- GaZnMg₁₄ [P6̄m2, No. 187], neutral Mg vacancy (next to 1 Ga, 10 Mg and 1 Zn), 48-atom supercell, elemental reference states: PBEsol (remark: doubtful) E_f 0.6 eV